DFT results

[PBEsol (partly with r²SCAN force constants) + T-matrix and Boltzmann transport] GaSb-I, Znᵢ center, BTE-RTA at 300 K, neutral defect density of 1e20 cm^-3 (remark: the same calculation in r2SCAN missed its lab check; from a small supercell, whose images affect the defect strongly; the host's gap nearly or wholly closes in this functional): ν at 50% cumulative κL = 0.94 THz, Λph at 50% cumulative κph = 320 nm
[r²SCAN+rVV10] ZnF₂ surface with (110) orientation, reaction Zn* + 2 F* + PEt3(g) → Zn vacancy + ZnF2(PEt3)(g) at a top Zn atom (originally bonded to 5 F), 1.65 nm² supercell (remark: not checked against measurements): overall reaction energy per atom removed = 2.75 eV
[r²SCAN+rVV10//rev-vdW-DF2] the reaction Ti(N(CH3)2)2(HCl)N* → Ti(N(CH3)2)2N* + HCl* on N/Ti-terminated TiN(100) (remark: the same calculation in rev-vdW-DF2 missed its lab check; only an estimate, as no saddle converged; a reactant or product has no intact minimum): activation energy (Ea) relative to the adsorbed reactant state = 0.59 eV
[PBEsol ΔSCF on r²SCAN geometries] zinc-blende GaP (space group F-43m), Mg on Ga's site next to S on P's site, charge 0, atom: Mg with 3 P at 2.45 Å and 1 S at 2.47 Å, part of the defect (remark: such values missed their lab check, which had only other elements; one k-point can split like atoms by about 0.3 eV; the frozen core may make Mg's shifts 10 to 20% too large): Mg 2p binding energy minus that of magnesium substituting for gallium in charge state -1 = 0.74 eV
[r²SCAN+rVV10] slab model of the tetragonal HfO₂ (112) surface (P42/nmc, free-standing, 8 cation layers), indices for (a, b, c) = (3.6, 3.6, 5.2) Å, 1 NH₃(ads) per 36 Å² on each side (remark: not checked against measurements; it may have no barrier to the lower form; only metastable): energy relative to the most stable structure found for this film = 24 meV per cation
[TASK on r²SCAN geometries] 3C-SiC (F-43m) with Mn on 3.12% of the C sites (1.5×10²¹ cm⁻³), periodic array of neutral dopants, at the undoped r2SCAN lattice, site symmetry m, no spin-orbit coupling (remark: not checked against measurements; another form is close in energy, and other methods may prefer it): band center of the minority-spin Mn d impurity band in the conduction band relative to E_VBM = 3.96 eV, lowest energy of the minority-spin Mn d-like level lying in the conduction band, measured from the valence-band maximum = 2.47 eV, top of the minority-spin-channel Mn d band inside the conduction band, referenced to the VBM = 5.45 eV, electron occupancy of the spin-down (minority) Mn d level in the conduction band = 0.0 %, Mn-projected weight of the minority-spin Mn d level within the conduction band = 42 %
[DFT (r2SCAN)] zircon (ZrSiO₄), Auᵢ center (remark: the spin is unsure; a lower state may be missing; the guest may have taken a host atom's site): no. of unpaired e⁻ (charge -1) = 0.0
[HSE06 ΔSCF] Al₂O₃ layer on the (001) surface of silicon, Si atom (bonded to 4 Si at 2.35 to 2.37 Å; 5.6 Å from the defect's centre; 8.6 Å into the Si from the other interface) at interstitial H (charge -1; 7.4 Å into the Si from the interface) in a stack (remark: atoms' shifts narrowly missed their lab check; one small model of the interface; the frozen core made Si's shifts 12% too large in test molecules): binding-energy shift of the Si 2p photoemission line from its mean position in the defect-free Si interior = -0.35 eV